Computed values

Compound  Symmetry  Case  measured  Theory  Result
BiSbS2O2  Cmcm  -  -  r2SCAN  density 6.464 g cm⁻³; average nearest-neighbour interatomic distance 2.188 Å; length of lattice vector a 5.489 Å; length of lattice vector b 14.62 Å; length of lattice vector c 5.465 Å; mean bond length at the Bi site for 4-fold coordination 2.424 Å
Ca4Si2Se7S  Pm  -  -  r2SCAN  density 3.711 g cm⁻³; average nearest-neighbour interatomic distance 2.415 Å; length of lattice vector a 6.200 Å; length of lattice vector b 9.915 Å; length of lattice vector c 6.237 Å; angle between the a and c axes of the conventional cell 110.7 degrees
Ag2Se (silver selenide)  Cmcm  -  Ag2Se (naumannite, P212121): density 8.24 g/cm³ (calculated from X-ray cell)  r2SCAN  density 8.478 g cm⁻³; average nearest-neighbour interatomic distance 2.848 Å; length of lattice vector a 3.980 Å; length of lattice vector b 13.65 Å; length of lattice vector c 4.252 Å; shortest Ag nearest-neighbor distance 2.798 Å
ZnSrNBr  R-3m  -  -  r2SCAN  density 5.437 g cm⁻³; average nearest-neighbour interatomic distance 2.517 Å; length of lattice vector a 3.629 Å; length of lattice vector c 39.67 Å; ⟨dNN⟩ (Zn site, 3-fold coordination) 2.271 Å
Ca6Pd2SbAu3  Immm  -  -  r2SCAN  density 6.791 g cm⁻³; average nearest-neighbour interatomic distance 3.057 Å; length of lattice vector a 5.053 Å; length of lattice vector b 7.340 Å; length of lattice vector c 15.37 Å; mean bond length at the Pd site for 8-fold coordination 3.114 Å
Mg3BN3 (magnesium boron nitride)  P63/m  -  Mg3BN3 (hexagonal, Mg3BN3(I), low-pressure phase, P63/mmc): density 2.39 g/cm³  r2SCAN  density 2.959 g cm⁻³; average nearest-neighbour interatomic distance 1.737 Å; length of lattice vector a 6.036 Å; length of lattice vector c 4.473 Å; shortest Mg nearest-neighbor distance 2.054 Å
YCaAgF6  P3  -  -  PBEsol  density 5.200 g cm⁻³; average nearest-neighbour interatomic distance 2.307 Å; length of lattice vector a 6.098 Å; length of lattice vector c 3.479 Å; ⟨dNN⟩ (Ag site, 6-fold coordination) 2.546 Å
GeHfO4  Cmmm  -  -  r2SCAN  density 7.963 g cm⁻³; average nearest-neighbour interatomic distance 1.931 Å; length of lattice vector a 6.498 Å; length of lattice vector b 6.638 Å; length of lattice vector c 3.047 Å; ⟨dNN⟩ (Hf site, 6-fold coordination) 2.066 Å
B2 RuAl  Pm-3m  -3.6% uniaxial strain along [001]  unstrained RuAl (B2, Pm-3m): density 7.95 g/cm³  r2SCAN  density 8.128 g cm⁻³; average nearest-neighbour interatomic distance 2.572 Å; shortest Ru–neighbor distance in the first coordination shell 2.572 Å; largest Ru–ligand distance in the first coordination shell 2.572 Å; average strain perpendicular to the loading direction 1.173 %
Sn3Cd3S4Se2  P3m1  -  -  PBEsol  density 6.038 g cm⁻³; average nearest-neighbour interatomic distance 2.796 Å; length of lattice vector a 3.987 Å; length of lattice vector c 19.57 Å; ⟨dNN⟩ (Cd site, 6-fold coordination) 2.754 Å
BaIrO2  Cmcm  -  -  r2SCAN  density 8.704 g cm⁻³; average nearest-neighbour interatomic distance 2.205 Å; length of lattice vector a 5.687 Å; length of lattice vector b 9.410 Å; length of lattice vector c 5.156 Å; ⟨dNN⟩ (Ir site, 4-fold coordination) 2.029 Å
K2InBiCl6  R3  -  -  r2SCAN  density 2.999 g cm⁻³; average nearest-neighbour interatomic distance 2.846 Å; length of lattice vector a 7.709 Å; length of lattice vector c 19.84 Å; ⟨dNN⟩ (K site, 6-fold coordination) 3.185 Å
Ag2IrCuAl2  F222  -  -  PBEsol  density 9.161 g cm⁻³; average nearest-neighbour interatomic distance 2.567 Å; length of lattice vector a 5.211 Å; length of lattice vector b 7.709 Å; length of lattice vector c 9.485 Å; average distance from the Ag site to its first coordination shell 2.756 Å
Y3Cu3SiGe2  P-62m  -  -  r2SCAN  density 6.337 g cm⁻³; average nearest-neighbour interatomic distance 2.705 Å; length of lattice vector a 6.824 Å; length of lattice vector c 4.098 Å; ⟨dNN⟩ (Y site, 15-fold coordination) 3.185 Å
AgKO2  C2/m  -  -  HSE06  density 4.448 g cm⁻³; average nearest-neighbour interatomic distance 2.180 Å; length of lattice vector a 7.512 Å; length of lattice vector b 3.016 Å; length of lattice vector c 6.886 Å; angle between the a and c axes of the conventional cell 121.1 degrees
Pb3Si2C3  Fmm2  -  -  r2SCAN  density 7.517 g cm⁻³; average nearest-neighbour interatomic distance 2.088 Å; length of lattice vector a 6.236 Å; length of lattice vector b 7.590 Å; length of lattice vector c 13.33 Å; ⟨dNN⟩ (Pb site, 4-fold coordination) 2.820 Å
HgSnSe2  P63mc  -  -  r2SCAN+rVV10  density 6.524 g cm⁻³; average nearest-neighbour interatomic distance 2.673 Å; length of lattice vector a 4.170 Å; length of lattice vector c 16.13 Å; ⟨dNN⟩ (Hg site, 3-fold coordination) 2.589 Å
BaHOI  P63mc  -  -  r2SCAN  density 4.392 g cm⁻³; average nearest-neighbour interatomic distance 1.975 Å; length of lattice vector a 4.534 Å; length of lattice vector c 11.94 Å; ⟨dNN⟩ (I site, 13-fold coordination) 3.684 Å
Cu3Al2NiO6  C2/m  -  -  r2SCAN  density 5.471 g cm⁻³; average nearest-neighbour interatomic distance 1.850 Å; length of lattice vector a 4.984 Å; length of lattice vector b 8.648 Å; length of lattice vector c 5.869 Å; angle between the a and c axes of the conventional cell 106.6 degrees
AgNi2V  P4/mmm  -  -  r2SCAN  density 8.991 g cm⁻³; average nearest-neighbour interatomic distance 2.531 Å; length of lattice vector a 2.658 Å; length of lattice vector c 7.218 Å; ⟨dNN⟩ (Ni site, 12-fold coordination) 2.625 Å
Zr3C2  R-3m  -  -  r2SCAN  density 6.287 g cm⁻³; average nearest-neighbour interatomic distance 2.290 Å; length of lattice vector a 3.341 Å; length of lattice vector c 24.41 Å; average distance from the Zr site to its first coordination shell 2.328 Å
CuRb5SbAs  R3m  -  -  HSE06  density 3.749 g cm⁻³; average nearest-neighbour interatomic distance 3.166 Å; length of lattice vector a 6.109 Å; length of lattice vector c 28.27 Å; average distance from the Rb site to its first coordination shell 4.076 Å
HfTiO4  I41/amd  -  HfTiO4 (Pbcn): density 7.21 g/cm³  r2SCAN  density 6.662 g cm⁻³; average nearest-neighbour interatomic distance 1.848 Å; length of lattice vector a 6.735 Å; length of lattice vector c 6.382 Å; mean bond length at the Ti site for 4-fold coordination 1.801 Å
InBiSe2  R3m  -  -  HSE06  density 6.621 g cm⁻³; average nearest-neighbour interatomic distance 2.963 Å; length of lattice vector a 4.186 Å; length of lattice vector c 23.89 Å; ⟨dNN⟩ (Bi site, 6-fold coordination) 2.961 Å
Al5N2As3  R3m  -  -  r2SCAN  density 3.702 g cm⁻³; average nearest-neighbour interatomic distance 2.124 Å; length of lattice vector a 3.642 Å; length of lattice vector c 45.41 Å; ⟨dNN⟩ (As site, 4-fold coordination) 2.363 Å
ScN  P-6m2  -  ScN (B1, Fm-3m): density 4.21 g/cm³  r2SCAN  density 4.200 g cm⁻³; average nearest-neighbour interatomic distance 2.273 Å; length of lattice vector a 3.092 Å; length of lattice vector c 2.815 Å; ⟨dNN⟩ (Sc site, 6-fold coordination) 2.273 Å
HfSn2O6  Cm  -  -  r2SCAN  density 7.243 g cm⁻³; average nearest-neighbour interatomic distance 2.054 Å; length of lattice vector a 14.97 Å; length of lattice vector b 3.205 Å; length of lattice vector c 4.900 Å; angle between the a and c axes of the conventional cell 93.09 degrees
HfSc3  Immm  -  -  r2SCAN  density 5.456 g cm⁻³; average nearest-neighbour interatomic distance 3.222 Å; mean bond length at the Hf site for 12-fold coordination 3.231 Å
Cd4SSe3  P-4m2  -  -  PBEsol  density 5.455 g cm⁻³; average nearest-neighbour interatomic distance 2.599 Å; length of lattice vector a 4.263 Å; length of lattice vector c 12.04 Å; ⟨dNN⟩ (Cd site, 4-fold coordination) 2.610 Å
Cs4IF3  Pm-3m  -  -  r2SCAN  density 3.750 g cm⁻³; average nearest-neighbour interatomic distance 3.409 Å; length of lattice vector a 6.817 Å; mean bond length at the F site for 6-fold coordination 3.409 Å; mean bond length at the I site for 6-fold coordination 3.409 Å
CdBa2SbO6  Fm-3m  -  -  r2SCAN  density 6.754 g cm⁻³; average nearest-neighbour interatomic distance 2.203 Å; length of lattice vector a 8.410 Å; ⟨dNN⟩ (Cd site, 6-fold coordination) 2.226 Å
LuScSe2BrCl  Pmm2  -  -  r2SCAN+D3(BJ)  density 5.051 g cm⁻³; average nearest-neighbour interatomic distance 2.659 Å; length of lattice vector a 3.861 Å; length of lattice vector b 5.436 Å; length of lattice vector c 7.726 Å; ⟨dNN⟩ (Se site, 4-fold coordination) 2.738 Å